Computed values

transition-state theory on ωB97M-V//r2SCAN+rVV10 with a CCSD(T) cluster correction gives the reaction Ge2H6(g) + H* → GeH3* + GeH4(g) (exchange with a surface group; the two bonds swap partners) at a surface Si atom on H-covered Si(001)-2×1, strained by −3.0% in its plane (2.22 nm² cell) (remark: not checked against measurements; a lower path may exist) a base-10 logarithm of the rate constant (s⁻¹) at 800 °C, with the adsorbed state as the initial state of -1.0 and a base-10 logarithm of the rate constant (s⁻¹) at 1000 °C, with the adsorbed state as the initial state of 1.3.

transition-state theory on rev-vdW-DF2//r2SCAN+rVV10 gives the reaction N-Hf(NH2)2(NMe2)* + NH3 → N-Hf(NH2)3* + HNMe2 (co-reactant's ligand exchange; following N-H* + Hf(NMe2)4 → N-Hf(NMe2)3* + HNMe2 and then N-Hf(NMe2)3* + NH3 → N-Hf(NH2)(NMe2)2* + HNMe2 and then N-Hf(NH2)(NMe2)2* + NH3 → N-Hf(NH2)2(NMe2)* + HNMe2; the grafted Hf is bonded to one N, one NH and one NH2 of the surface) on NH<sub>2</sub>/NH-terminated β-Si<sub>3</sub>N<sub>4</sub>(0001) (6.0 NH<sub>2</sub> nm⁻², 6.0 NH nm⁻²) (1.50 nm² cell) (remark: r2SCAN+rVV10 missed its lab check on barriers; the products lie above the transition state) a base-10 logarithm of the rate constant (s⁻¹) at 300 °C, with the adsorbed state as the initial state of 6.9 and a base-10 logarithm of the rate constant (s⁻¹) at 400 °C, with the adsorbed state as the initial state of 7.8.

transition-state theory on rev-vdW-DF2//r2SCAN+rVV10 gives the reaction O-SiH(NMe2)2* → O-SiH2(NMe2)* + MeN=CH2 (β-hydride elimination; following O-H* + SiH(NMe2)3 → O-SiH(NMe2)2* + HNMe2; the grafted Si is bonded to one O of the surface) on amorphous SiO<sub>2</sub> surface bearing 4.1 OH groups per nm² (1.45 nm² cell) (remark: not checked against measurements; one patch of a glass that a learned potential made) a log10(k/s⁻¹) at 100 °C of -26.2, a log10(k/s⁻¹) at 200 °C of -18.2, a log10(k/s⁻¹) at 300 °C of -12.9 and a log10(k/s⁻¹) at 400 °C of -9.2.

transition-state theory on RPBE//r2SCAN+rVV10 predicts that the reaction H* + H* → H2(g) (recombinative desorption) at the two atoms of one dimer (Si-H and Si-H) on H:Si<sub>0.5</sub>Ge<sub>0.5</sub>(001)-2×1 (2.46 nm² cell) (remark: r2SCAN+rVV10 missed its lab check on barriers; one random arrangement of the alloy) has a log10(k/s⁻¹) at 400 °C of -4.7, a log10(k/s⁻¹) at 600 °C of -0.5, a log10(k/s⁻¹) at 800 °C of 2.1 and a log10(k/s⁻¹) at 1000 °C of 3.9.